Calculated properties

t-HfO<sub>2</sub>, titanium at an interstitial site (Ti<sub>i</sub>) by r²SCAN -> distance from the Ti atom to its nearest neighbour, O (charge +4) 1.91 Å, distance from the Ti atom to its nearest neighbour, O (charge +3) 1.92 Å, distance from the Ti atom to its nearest neighbour, O (charge +2) 2.10 Å, distance from the Ti atom to its nearest neighbour, O (charge +1) 2.15 Å, distance from the Ti atom to its nearest neighbour, O (charge 0) 2.16 Å
orthorhombic HfZrO<sub>4</sub> (No. 65), substitutional titanium impurity at the hafnium site (Ti<sub>Hf</sub>) by DD-RSH-CAM (remark: this charge state isn't settled) -> distance from the Ti atom to its nearest neighbour, O (charge -1) 2.05 Å, displacement of the Ti atom from the lattice site (charge -1) 0.00 Å, distance from the Ti atom to its nearest neighbour, O (charge -2) 2.17 Å, displacement of the Ti atom from the lattice site (charge -2) 0.00 Å, distance from the Ti atom to its nearest neighbour, O (charge -4) 2.09 Å, displacement of the Ti atom from the lattice site (charge -4) 0.00 Å
rhombohedral ZnInGaO<sub>4</sub> (No. 160), titanium at an interstitial site (Ti<sub>i</sub>) by DD-RSH-CAM (remark: the guest may have taken a host atom's site; this charge state isn't settled) -> distance from the Ti atom to its nearest neighbour, O (charge +4) 1.80 Å, distance from the Ti atom to its nearest neighbour, O (charge +3) 1.84 Å